| crystal | symmetry | case | functional | remark | result |
|---|---|---|---|---|---|
| ferroelectric orthorhombic HfO$_{2}$ | - | defect pair of interstitial H and Hf-site Ta, ground-state structure at each charge state q | DFT (r2SCAN) | not checked against measurements | lowest principal value of the elastic dipole (positive if it expands the crystal) (charge 0) -4.0 eV; middle principal value of the elastic dipole (positive if it expands the crystal) (charge 0) -0.7 eV; highest principal value of the elastic dipole (positive if it expands the crystal) (charge 0) 1.4 eV |
| low quartz (SiO$_{2}$) | - | defect pair of Si-site Mg and Si-site Al, ground-state structure at each charge state q | hybrid DFT (HSE06) | the pair may not be bound; the supercell may bias an open shell's anisotropy; not checked against measurements | lowest principal value of the elastic dipole (positive if it expands the crystal) (charge -2, Fermi level at the valence band top) 1.8 eV; middle principal value of the elastic dipole (positive if it expands the crystal) (charge -2, Fermi level at the valence band top) 4.0 eV; highest principal value of the elastic dipole (positive if it expands the crystal) (charge -2, Fermi level at the valence band top) 9.0 eV |
| β-Si$_{3}$N$_{4}$ | P6$_{3}$/m | defect pair of interstitial H and Si-site Mg, ground-state structure at each charge state q | hybrid DFT (HSE06) | not checked against measurements | lowest principal value of the elastic dipole (positive if it expands the crystal) (charge -1, Fermi level at the valence band top) 12.3 eV; middle principal value of the elastic dipole (positive if it expands the crystal) (charge -1, Fermi level at the valence band top) 19.1 eV; highest principal value of the elastic dipole (positive if it expands the crystal) (charge -1, Fermi level at the valence band top) 21.2 eV |
| ZnSe | - | defect pair of interstitial H and Se-site Cl, ground-state structure at each charge state q | DD-r²SCAN | not checked against measurements | lowest principal value of the elastic dipole (positive if it expands the crystal) (charge 0) -2.5 eV; middle principal value of the elastic dipole (positive if it expands the crystal) (charge 0) 3.5 eV; highest principal value of the elastic dipole (positive if it expands the crystal) (charge 0) 4.8 eV |